| crystal | symmetry | system | method | frequency of the lowest Γ-point optical mode (negative values denote imaginary frequencies) [1/cm] |
|---|---|---|---|---|
| CoNi2Cu intermetallic | P4/mmm, No. 123 | constrained to the CoPt2Cu lattice | r2SCAN | 95.41 |